Calculated properties

[r2SCAN+rVV10] tetragonal Ti5Si4(101) on a cubic CdTe(110) substrate: shortest nearest-neighbour distance across the interface = 2.73 Å, interfacial dipole shift = 0.406 eV
[r2SCAN+rVV10] hexagonal Zr3Al3C5(0001) on a monoclinic Zn2V2O7(110) substrate: shortest nearest-neighbour distance across the interface = 1.79 Å, interfacial dipole shift = -2.68 eV